HSE06 hybrid DFT gives the Mg(C)-Ge(C) associate in carbon (Fd-3m) (most favourable atomic arrangement for each defect charge) a (0/-1) charge transition level above the VBM at -1.5% hydrostatic volume change of 4.650 eV, a (0/-1) charge transition level above the VBM at +1.5% hydrostatic volume change of 4.499 eV, a charge transition level ε(0/-1) relative to the VBM at -2% biaxial strain in the (001) plane, most favorable defect orientation of 4.442 eV, a charge transition level ε(0/-1) relative to the VBM at +2% biaxial strain in the (001) plane, most favorable defect orientation of 4.056 eV, a defect level E(0/-1) − Ev in the most stable orientation, uniaxially stressed along [110] to -1% strain of 4.575 eV and a defect level E(0/-1) − Ev in the most stable orientation, uniaxially stressed along [110] to +1% strain of 4.553 eV.